Calculated properties

## tetragonal BrClO<sub>2</sub>Pu<sub>2</sub> (#99)
r²SCAN+rVV10 results
electron eff. mass (ab plane): 2.7 m₀
electron mass parallel to the c-axis: 24 m₀

## orthorhombic AgF<sub>8</sub>Na<sub>2</sub>Tc (#65)
r2SCAN results
electron mass parallel to the c-axis: 1.4 m₀
m<sub>e</sub>*[100]: 37 m₀

## orthorhombic CNa<sub>5</sub>NiO<sub>5</sub> (#25)
r²SCAN+U results
m<sub>e</sub>*[010]: 0.61 m₀
m<sub>e</sub>*[100]: 0.84 m₀
electron mass parallel to the c-axis: 1.1 m₀

## monoclinic BiGaS<sub>6</sub>Y<sub>2</sub> (#11)
r²SCAN+rVV10 results
m<sub>e</sub>*[010]: 0.28 m₀
effective mass of electrons at an angle of 9° to the crystallographic c axis: 2.1 m₀
effective mass of conduction electrons along a direction inclined 9° to the reciprocal lattice vector a*: 8.5 m₀

## tetragonal CeK<sub>2</sub>Nb<sub>5</sub>O<sub>15</sub> (#127)
r²SCAN+U results
electron eff. mass (ab plane): 2.9 m₀
electron mass parallel to the c-axis: 0.48 m₀

## monoclinic CrLa<sub>4</sub>OS<sub>6</sub> (#8)
r2SCAN results
electron effective mass m<sub>e</sub>* at 7° from the (001) normal: 2.2 m₀
electron effective mass at 7° from the a axis: 3.4 m₀
m<sub>e</sub>*[010]: 9.4 m₀

## HgCdTe2 (Cm)
r²SCAN+rVV10 results
m<sub>e</sub>*[010]: 0.039 m₀
effective mass of electrons at an angle of 7° to the crystallographic c axis: 0.040 m₀
effective mass of conduction electrons along a direction inclined 7° to the reciprocal lattice vector a*: 0.040 m₀

## orthorhombic As<sub>3</sub>YZn<sub>3</sub> (#62)
r2SCAN results
electron mass parallel to the c-axis: 0.22 m₀
m<sub>e</sub>*[010]: 0.28 m₀
m<sub>e</sub>*[100]: 0.52 m₀

## trigonal MoS<sub>2</sub>Se<sub>4</sub>W<sub>2</sub> (#156)
r²SCAN+rVV10 results
electron eff. mass (ab plane): 0.29 m₀

## triclinic Br<sub>6</sub>CuNi<sub>2</sub> (#2)
r²SCAN+U+rVV10 results
electron effective mass at 25° from [110]: 2.9 m₀
effective mass of electrons at an angle of 19° to the crystallographic c axis: 21 m₀
effective mass of conduction electrons along a direction inclined 26° to the reciprocal lattice vector a*: 35 m₀

## orthorhombic Cs<sub>2</sub>Se<sub>3</sub>Ti (#63)
r²SCAN+rVV10 results
electron mass parallel to the c-axis: 0.34 m₀
m<sub>e</sub>*[100]: 19 m₀
m<sub>e</sub>*[010]: 24 m₀

## monoclinic C<sub>11</sub>H<sub>14</sub>O<sub>8</sub> (#4)
r²SCAN+rVV10 results
m<sub>e</sub>*[100]: 3.5 m₀
m<sub>e</sub>*[010]: 4.4 m₀

## rhombohedral Br<sub>8</sub>HgMn<sub>4</sub> (#166)
r²SCAN+U+rVV10 results
electron eff. mass (ab plane): 1.1 m₀

## Na3MnIn3O8 (R-3m)
r²SCAN+U results
electron eff. mass (ab plane): 1.4 m₀
electron mass parallel to the c-axis: 2.2 m₀

## CsPbPuS3 (P21/m)
r²SCAN+rVV10 results
m<sub>e</sub>*[010]: 3.9 m₀
electron effective mass at 18° from [10−1]: 40 m₀
electron effective mass at 6° from [101]: 48 m₀

## triclinic C<sub>22</sub>H<sub>18</sub>CoN<sub>2</sub>O<sub>10</sub> (#2)
r²SCAN+rVV10 results
electron effective mass at 10° from the a axis: 1.9 m₀
electron effective mass at 25° from [11−1]: 8.6 m₀
electron effective mass m<sub>e</sub>* at 16° from the (001) normal: 23 m₀

## monoclinic Mn<sub>2</sub>O<sub>14</sub>P<sub>4</sub>Si (#15)
r²SCAN+U results
effective mass of electrons at an angle of 10° to the crystallographic c axis: 0.50 m₀
effective mass of conduction electrons along a direction inclined 10° to the reciprocal lattice vector a*: 0.51 m₀
m<sub>e</sub>*[010]: 0.53 m₀

## CaZnF4 (Cmc21)
r2SCAN results
m<sub>e</sub>*[100]: 0.57 m₀
electron mass parallel to the c-axis: 0.58 m₀
m<sub>e</sub>*[010]: 0.61 m₀

## tetragonal bismuth arsenate (#88)
r2SCAN results
electron eff. mass (ab plane): 0.56 m₀
electron mass parallel to the c-axis: 0.70 m₀

## hexagonal H<sub>2</sub>I<sub>4</sub>TbY (#187)
r²SCAN+rVV10 results
electron eff. mass (ab plane): 1.3 m₀
electron mass parallel to the c-axis: 0.49 m₀

## C7H5AgN4 (#14)
r²SCAN+rVV10 results
effective electron mass m*<sub>e</sub> (∥ [101]): 1.4 m₀
electron effective mass at 8° from [10−1]: 2.4 m₀
m<sub>e</sub>*[010]: 3.2 m₀

## triclinic Ba<sub>5</sub>N<sub>6</sub>Ti<sub>2</sub> (#2)
r2SCAN results
effective mass of conduction electrons along a direction inclined 19° to the reciprocal lattice vector a*: 0.81 m₀
effective electron mass along a direction 13° from [010]: 1.0 m₀
electron effective mass m<sub>e</sub>* at 7° from the (001) normal: 1.9 m₀

## monoclinic C<sub>14</sub>H<sub>20</sub>FNOS (#4)
r²SCAN+rVV10 results
m<sub>e</sub>*[010]: 2.0 m₀

## rhombohedral K<sub>4</sub>LaNp<sub>3</sub>S<sub>8</sub> (#166)
r²SCAN+rVV10 results
electron eff. mass (ab plane): 0.47 m₀
electron mass parallel to the c-axis: 0.80 m₀